Computed values

When gaseous AgS (name: silver monosulfide) is calculated with ωB97X-D3(BJ), the Ag-S distance is 2.294 Å.